Computed values

[the Bethe-Salpeter equation (on r2SCAN's bands)] LiAlO2 (lithium aluminium oxide) in #122, gap: G0W0: BSE binding energy of the lowest singlet exciton = 0.856 eV, energy separation from S1 to the first bright excitonic state = 0.000 meV, energy spacing from the lowest singlet exciton (S1) to the first nondark one = 0.000 meV, total oscillator strength per unit volume of the lowest-energy bright exciton = 4.11 per nm³, oscillator strength f of the lowest-energy bright exciton, maximized over light polarization = 12.3 per nm³, singlet–triplet energy gap ΔEST = 281.0 meV